Simulation summary

[PBE+U] monoclinic B3BiNi4O10 (Cm): net magnetization = 0.0 μ_B/atom
[PBE+D3(BJ)] orthorhombic Cl4I4SbV (Pmmm), +1.5% shear strain between [100] and [001]: net magnetization = 0.1 μ_B/atom
[r2SCAN] trigonal Nd2S2Te (P-3m1) (remark: doubtful: the cell isn't fully relaxed): net magnetization = 1.2 μ_B/atom
[revTPSS] VMnP (P4/nmm) (remark: doubtful): net magnetization = 0.4 μ_B/atom
[r2SCAN] orthorhombic CoCu2Pt (Pmmm): net magnetization = 0.6 μ_B/atom
[PBE+U] CsCoHfO4 (Imm2): net magnetization = 0.0 μ_B/atom
[PBEsol] hexagonal Fe3Te3Tl (P63/m), +2% uniaxial strain along [0001], other dimensions held: net magnetization = 0.9 μ_B/atom
[PBE] tetragonal Au2Mn (I4/mmm), +3% biaxial strain in the (001) plane: net magnetization = 1.3 μ_B/atom; vs experiment: unstrained Au2Mn (tetragonal, I4/mmm): saturation moment per atom 1.16 μB (in a saturating field, field-induced ferromagnetic state, extrapolated to infinite field and 0 K, magnetization)
[r2SCAN] CoAg2Cu (P2/m): net magnetization = 0.5 μ_B/atom
[PBE] Ti2Mn6B5 (R-3m): net magnetization = 0.0 μ_B/atom
[PBEsol] clinopyroxene CaCoO6Si2, -1% uniaxial strain along [010]: net magnetization = 0.3 μ_B/atom
[PBE] tetragonal vanadium dioxide (I4/m), at 15 GPa: net magnetization = 0.3 μ_B/atom
[r2SCAN] CsRbMnHgF6 (P4/nmm): net magnetization = 0.3 μ_B/atom
[r2SCAN] orthorhombic Li2MnO4Sb (Pmn21): net magnetization = 0.5 μ_B/atom
[PBEsol] TiMn2 (P63/mmc), -1.2% biaxial strain in the (0001) plane: net magnetization = 0.0 μ_B/atom
[PBE] cubic LiMn4NaS8 (F-43m): net magnetization = 0.7 μ_B/atom
[PBE] hexagonal Co7Ir (P-6m2): net magnetization = 1.4 μ_B/atom
[PBE] cubic Ni3Sb4Zr3 (I-43d): net magnetization = 0.0 μ_B/atom
[PBEsol] tetragonal CrO6VW (P-421m): net magnetization = 0.5 μ_B/atom
[PBEsol] tetragonal CdMnTe2 (I-42d), at 1.5 GPa: net magnetization = 1.2 μ_B/atom
[r2SCAN] YRu3GaBi (P-6m2) (remark: doubtful): net magnetization = 0.3 μ_B/atom
[PBEsol] orthorhombic AlO2Se2V (Cmmm), on the lattice of AlTaO2Se2: net magnetization = 0.2 μ_B/atom
[revPBE] rhombohedral GeTiZr2 (R-3m) (remark: not the ground state): net magnetization = 0.0 μ_B/atom
[PBE+U] monoclinic sodium chromium pyrophosphate (P21): net magnetization = 0.3 μ_B/atom